formula  symmetry  case  method  remark  result
Pt-Zn-Sn compound Pt2Zn3Sn2  P63/mmc, hexagonal  neutral Zn self-interstitial, 42-atom cell, from the pure elements  PET-MAD-S 1.6 (machine-learned potential)  -  formation enthalpy 1.5 eV
niobium molybdenum aluminum carbide (NbMoAlC)  P63mc, hexagonal  Ti incorporated on the Mo sublattice, 1 in 8  HSE06 hybrid DFT  -  substitution energy -1.7 eV
potassium nickel iridium chloride (KNiIrCl6)  P312, trigonal  neutral interstitial H atom, 27-atom cell  HSE06 hybrid DFT  -  calculated largest eigenvalue gap in the neighborhood of the Fermi level 3.418 eV; calculated energy of the lowest unoccupied state relative to the highest occupied state 3.418 eV; total spin moment per cell 5 Bohr magnetons; largest atomic spin magnetic moment 1.661 Bohr magnetons
zirconium tantalum carbide (Zr3Ta2C5)  C2/m, monoclinic  -  MACE-MPA-0 (machine-learned potential)  -  isotropic shear modulus μ (Hill approximation) 213.0 GPa; E_Hill 522.5 GPa; Poisson's ratio (Voigt–Reuss–Hill average) 0.227; longitudinal wave velocity of the polycrystalline aggregate 7.989 km s⁻¹; transverse acoustic velocity v_T in polycrystalline form 4.749 km s⁻¹; θ_D from elastic constants 679.4 K
Cs2Rb2Ag2PAs  Pm  -  r2SCAN meta-GGA  -  harmonic mean of the directional hole effective masses 1.605 m_0; mixing enthalpy with respect to Amm2 Cs4Ag2PAs and Amm2 Rb4Ag2PAs 1.965 meV atom⁻¹
zirconium telluride (Zr5Te4)  I4/m, tetragonal  Ta incorporated on the Zr sublattice (12-fold site), 10% Ta  DFT-LDA  -  density of states within about 0.4 eV of the Fermi energy 0.582 states/eV per atom
zirconium cobalt germanide (ZrCoGe)  Pnma, orthorhombic  (100) surface plane, 13.0 Å film  r2SCAN+rVV10  -  density of states within about 0.2 eV of the Fermi energy 0.676 states/eV per atom
magnesium copper indium telluride (MgCuInTe3)  Cm, monoclinic  (010) surface plane, 4.4 Å film  r2SCAN meta-GGA  -  CBM depth below vacuum 3.5 eV
SnSi3O8  C2, monoclinic  neutral missing Si atom (site 1 of 2), 24-atom cell  HSE06@PBE  doubtful  calculated largest eigenvalue gap in the neighborhood of the Fermi level 2.160 eV
tantalum ruthenium silicide (Ta2RuSi2)  C2/m, monoclinic  -  DFT (PBEsol)  without LO-TO splitting  ω_max(Γ) 497 cm⁻¹
Sr3Li4Si2N6  C2/m, monoclinic  -  HSEsol  -  calculated largest eigenvalue gap in the neighborhood of the Fermi level 3.116 eV; calculated energy of the lowest unoccupied state relative to the highest occupied state 3.116 eV
Zr6NO  R-3  neutral N vacancy, 32-atom cell, from the pure elements  r2SCAN meta-GGA  -  formation enthalpy 4.1 eV
Ta-Mo compound TaMo6  R-3, rhombohedral  Pb incorporated on the Ta sublattice, 1 in 5  optB88-vdW  -  density of states within about 0.4 eV of the Fermi energy 0.618 states/eV per atom
Ga4NAs3  Amm2, orthorhombic  -  r2SCAN meta-GGA  -  length of lattice vector a 3.815 Å; cell parameter along the b axis 7.644 Å; lattice constant c 10.76 Å
HfCoGe  P-62c  Ni substituting for Co (next to 6 Ge and 3 Hf), 1 in 12  HSE06 hybrid DFT  -  density of states within about 0.4 eV of the Fermi energy 0.271 states/eV per atom
Sn4SbP2  R-3m, rhombohedral  -  r2SCAN+rVV10  -  density of states within about 0.4 eV of the Fermi energy 0.335 states/eV per atom